Computed values

| crystal | case | method | remark | a_iso(¹⁷O) [MHz] | A_dip(¹⁷O) (A∥ = A_iso + 2A_dip) [MHz] | e²qQ/h for ¹⁷O [MHz] | ∫(ρ↑ − ρ↓) dV over the atom's Voronoi cell [electrons] |
|---|---|---|---|---|---|---|---|
| m-HfO2 | Se substituting for O, charge +3, spin 1/2, on the O site with 3 Hf at a mean 2.08 Å, about C1 symmetry, nucleus: O with 4 Hf at 2.11 to 2.27 Å, 2.89 Å from the atom with the most spin | DD-PBE0 on HSE06 geometries | this charge is never the stable one | -7.98 | -3.08 | -0.99 | 0.020 |